DFT results

vdW-DF-C09 run on ordered Sr2Zn0.5Cd0.5 [No. 65] finished: density of states within about 0.4 eV of the Fermi level = 0.735 states/eV per atom
optB88-vdW run on InPt5 [No. 12] finished: density of states within about 0.4 eV of the Fermi level = 0.914 states/eV per atom
GGA-PBEsol run on Pb3Ca [No. 221] finished: density of states within about 0.4 eV of the Fermi level = 0.432 states/eV per atom, highest zone-centre vibration of the computed cell = 157.0 cm⁻¹
GGA-PBEsol run on Tl2RuIr3Sc6 [No. 107] finished: density of states within about 0.4 eV of the Fermi level = 0.424 states/eV per atom, highest zone-centre vibration of the computed cell = 318.8 cm⁻¹, energy of mixing from Sc3Ru2Tl and Sc3Ir2Tl in the P4/mmm structure = -10.97 meV/atom
MN15-L run on Ta2Au [Fmmm] finished: density of states within about 0.4 eV of the Fermi level = 0.629 states/eV per atom
DFT-LDA run on Zn7S5SeTe [No. 160] finished: density of states within about 0.4 eV of the Fermi level = 0.161 states/eV per atom
PBEsol+SOC run on L12 InNi3 finished: density of states within about 0.4 eV of the Fermi level = 1.165 states/eV per atom, largest spin moment on one atom = 0.250 μB, largest orbital moment on one atom, in size = 0.020 μB
rVV10 run on Ag2Ba [No. 191] finished: density of states within about 0.4 eV of the Fermi level = 0.441 states/eV per atom
vdW-DF-cx run on Ga3In3Sc4La2 [No. 139] finished: density of states within about 0.4 eV of the Fermi level = 0.720 states/eV per atom
r²SCAN run on Ga3AlCr [No. 166] (remark: doubtful) finished: density of states within about 0.4 eV of the Fermi level = 0.178 states/eV per atom
GGA-PBEsol run on Mg3La3Sc3CdIn2 [Imm2] finished: density of states within about 0.4 eV of the Fermi level = 0.898 states/eV per atom, highest zone-centre vibration of the computed cell = 223.1 cm⁻¹, energy of mixing from MgLaScIn and MgLaScCd in the F-43m structure = -1.146 meV/atom
DFT-LDA run on AlIr2Sr2Si [No. 99] finished: density of states within about 0.4 eV of the Fermi level = 0.469 states/eV per atom
r²SCAN run on ordered PtSi0.75Ge0.25 [No. 6] finished: density of states within about 0.4 eV of the Fermi level = 0.236 states/eV per atom, highest zone-centre vibration of the computed cell = 402.1 cm⁻¹, energy of mixing from PtSi and PtGe in the Pnma structure = 4.154 meV/atom
DFT-LDA run on MoMgSe4 [No. 15] finished: density of states within about 0.4 eV of the Fermi level = 0.388 states/eV per atom
HSE12 run on Al5GaN5P [No. 156], +2% biaxial strain in the (0001) plane finished: density of states within about 0.4 eV of the Fermi level = 0.015 states/eV per atom
OFR2 run on NbTa2N3 [No. 190] finished: density of states within about 0.4 eV of the Fermi level = 0.130 states/eV per atom
SCAN+rVV10 run on GaPtHf [No. 187] finished: density of states within about 0.4 eV of the Fermi level = 0.587 states/eV per atom
r2SCAN+SOC run on Pd4Ge [No. 10] finished: density of states within about 0.4 eV of the Fermi level = 0.455 states/eV per atom
r²SCAN run on Sc3La2P4As [No. 44] finished: density of states within about 0.4 eV of the Fermi level = 0.116 states/eV per atom, highest zone-centre vibration of the computed cell = 324.6 cm⁻¹, energy of mixing from La5P4As and Sc5P4As in the Immm structure = 134.6 meV/atom
r²SCAN run on Ir2RuVO8 [No. 71] finished: density of states within about 0.4 eV of the Fermi level = 0.426 states/eV per atom, spin polarisation near the Fermi level = 16.28 %, largest spin moment on one atom = 0.984 μB
r2SCAN+SOC run on VTa2N3 [No. 194] finished: density of states within about 0.4 eV of the Fermi level = 0.361 states/eV per atom
GGA-PBEsol run on platinum digermanide [No. 58] finished: density of states within about 0.4 eV of the Fermi level = 0.371 states/eV per atom
r²SCAN run on PbSnAg6Ba2 [No. 38] finished: density of states within about 0.4 eV of the Fermi level = 0.417 states/eV per atom, highest zone-centre vibration of the computed cell = 165.8 cm⁻¹
MS2 run on TaVC2 [No. 99] finished: density of states within about 0.4 eV of the Fermi level = 0.451 states/eV per atom
SCAN run on ordered Cr4Al0.5In0.5 [No. 2] (remark: not the ground state; doubtful) finished: density of states within about 0.4 eV of the Fermi level = 0.650 states/eV per atom
DFT-LDA run on RuMo2Nb3 [No. 123] finished: density of states within about 0.4 eV of the Fermi level = 0.662 states/eV per atom
DFT-LDA run on PbCdGe2P4 [No. 82] finished: density of states within about 0.4 eV of the Fermi level = 0.224 states/eV per atom
HSE run on Al9CuRu2 [No. 164] finished: density of states within about 0.4 eV of the Fermi level = 0.261 states/eV per atom, shear modulus (Hill average) = 69.23 GPa, Young's modulus (Hill average) = 178.2 GPa, elastic constant C11 = 250.3 GPa, elastic constant C12 = 99.55 GPa, elastic constant C13 = 86.14 GPa
WC run on Cu4CdSrO6 [No. 25], +3.6% biaxial strain in the (001) plane finished: density of states within about 0.4 eV of the Fermi level = 0.332 states/eV per atom
r2SCAN+D3(BJ) run on Hf4S2Se5Te [No. 156] finished: density of states within about 0.4 eV of the Fermi level = 0.172 states/eV per atom
optPBE-vdW run on GaIn3Sc4Sr4 [No. 107], +2% uniaxial strain along [110], other dimensions held finished: density of states within about 0.4 eV of the Fermi level = 0.811 states/eV per atom, energy relative to the unstrained cell = 1.889 meV/atom, uniaxial stress, positive in tension = 1.168 GPa
HSE06+D3(BJ) run on PtSSe [P3m1], at 2 GPa finished: density of states within about 0.4 eV of the Fermi level = 0.153 states/eV per atom